Simulation summary

| Compound | Space group | System | Method | Work function φ [eV] |
|---|---|---|---|---|
| Ti3Zn | Pm-3m, no. 221 | (111) slab | r2SCAN meta-GGA | 4.37 |
| B2 PdAl | Pm-3m | (211) surface | r2SCAN meta-GGA | 4.43 |
| VMo3 | P4/mmm, no. 123 | (102) slab | r2SCAN meta-GGA | 4.59 |
| W3Tc | Fm-3m, no. 225 | (110) slab | r2SCAN meta-GGA | 4.88 |